{"compound": "Cd8S3SeTe4", "space_group": "P3m1, trigonal", "method": "Stillinger-Weber (force field)", "shear modulus (Hill average) [GPa]": 25.71, "Young's modulus (Hill average) [GPa]": 65.54, "elastic constant C11 [GPa]": 81.24, "elastic constant C12 [GPa]": 31.66, "elastic constant C13 [GPa]": 29.60, "elastic constant C33 [GPa]": 92.37}
{"compound": "Y2ScAlS6", "space_group": "R3, rhombohedral", "method": "MACE-MPA-0+D3(BJ) (machine-learned potential)", "remark": "without LO-TO splitting", "top optical phonon [cm-1]": 355}
{"compound": "ScHf2Ir3", "space_group": "P4/mmm, tetragonal", "method": "DFT-PBEsol", "volume [Å³/atom]": 16.8}
{"compound": "TaTiSi", "space_group": "P-62m, hexagonal", "method": "rev-vdW-DF2", "density of states within about 0.2 eV of the Fermi level [states/eV per atom]": 0.894}
{"compound": "InGa6Sb5As2", "space_group": "R3m, rhombohedral", "method": "PET-MAD-S 1.6 (machine-learned potential)", "bulk modulus [GPa]": 52}
{"compound": "NiCN2", "space_group": "R-3m", "system": "-1.5% biaxial strain in the (0001) plane", "method": "GAM", "largest spin moment on one atom [μB]": 1.276, "energy relative to the unstrained cell [meV/atom]": 2.816, "mean in-plane stress, positive in tension [GPa]": -2.496}
{"compound": "GaTaO4", "space_group": "Cmmm, orthorhombic", "method": "DFT (LDA)", "transverse speed of sound in a polycrystal [km/s]": 3.599, "elastic Debye temperature [K]": 543.6}
{"compound": "kesterite Cu2ZnGeTe4", "system": "(110)-plane biaxial strain: +1%", "method": "PET-OMat-S (machine-learned potential)", "volume [Å³/atom]": 28.4}
{"compound": "MoV2C2", "space_group": "R-3m", "method": "PET-OMAD-S (machine-learned potential)", "energy of formation [eV/atom]": -0.35}
{"compound": "Li2H6SO3", "space_group": "Amm2, orthorhombic", "method": "HSE06+D3", "theoretical band gap [eV]": 4.32}
{"compound": "BSi2As", "space_group": "I-42d, tetragonal", "system": "(100)-plane biaxial strain: -0.5%", "method": "MACE-MPA-0 (machine-learned potential)", "remark": "without LO-TO splitting", "top optical phonon [cm-1]": 432}
{"compound": "InGaO3 II", "method": "PET-OMat-S (machine-learned potential)", "mean lattice thermal conductivity at 300 K [W/(m K)]": 16.36, "lattice thermal conductivity across the c axis at 300 K [W/(m K)]": 17.57, "lattice thermal conductivity along the c axis at 300 K [W/(m K)]": 13.96, "mean lattice thermal conductivity at 300 K with a single isotope of each element [W/(m K)]": 16.43}